Calculated properties

crystal & symmetry & functional & compression modulus [GPa] \\
\hline
Tl23Cu8MoBr48 & P-1, No. 2 & r2SCAN+U+rVV10 & 30 \\
SrBeSi & P63/mmc, No. 194 & r2SCAN+rVV10 & 61 \\
Ca2AuSb & Fm-3m, No. 225 & r2SCAN & 49 \\
K6NaCu7Te7 & P63/m, No. 176 & r2SCAN+rVV10 & 35 \\
BiZn2O3(OH)3 & P21/m, No. 11 & r2SCAN+rVV10 & 92 \\
Ti2V2O9 & C2/m, No. 12 & r2SCAN+rVV10 & 73 \\
RbHf3N4 & P63mc, No. 186 & PBEsol & 157 \\
NiAg4O & I4/mmm, No. 139 & r2SCAN & 113 \\
Cu2NiIn & Pmmn & r2SCAN & 144 \\
RhCdSn & Fddd, No. 70 & r2SCAN & 107 \\
PrRhS3 & R-3, No. 148 & r2SCAN & 90 \\
PdHf4As2Te4 & P2/m, No. 10 & r2SCAN & 75 \\
Cu2CdGeO4 & P2/c, No. 13 & r2SCAN & 143 \\
Na4Sn3GeP4 & R3m & r2SCAN+rVV10 & 37 \\
CoPdPt2 & P4/mmm & r2SCAN & 227 \\
CBTSe (BaCu2SnSe4) & Ama2, No. 40 & r2SCAN+rVV10 & 44 \\
InMoO2 & P21/m, No. 11 & r2SCAN+rVV10 & 119 \\
CuAl5O9 & P321 & r2SCAN & 246 \\
Co2Be3Si & P4mm, No. 99 & r2SCAN & 184 \\
RbBa3BiZn2Ge3O14 & P21 & r2SCAN & 67 \\
Ti2BiN & Pmmn, No. 59 & r2SCAN & 60 \\
Fe5Co4Ge & Cmmm, No. 65 & r2SCAN & 195 \\
FeCo2Rh9 & P-3m1, No. 164 & r2SCAN & 250 \\
ZnBeS2 & I-42d & r2SCAN+rVV10 & 90 \\